DFT results

1. N2 adsorption on Ge(100)-2×1 with a single H on each atom of every dimer, molecular adsorption, coverage 0.78 nm⁻²: r²SCAN+rVV10 shortest nonbonded distance from adsorbate N to surface Ge 3.70 Å, largest change in N-N bond length on adsorption 0.001 Å
2. 1,2,4-triazole adsorbed on Si0.5Ge0.5(100)-(2×1), with one H on each dimer atom, molecular adsorption, coverage 0.82 nm⁻²: r²SCAN+rVV10 (remark: one random arrangement of the alloy) shortest nonbonded distance from adsorbate N to surface Ge 3.43 Å, largest change in C-N bond length on adsorption -0.002 Å, largest change in N-N bond length on adsorption 0.001 Å, largest change in C-H bond length on adsorption 0.000 Å